Calculated properties

We ran DFT-r2SCAN on Ba₃GeS₄ in P4/mmm, #123 (on the lattice of Ba3SnS4) and found that its calculated band gap is 1.6 eV.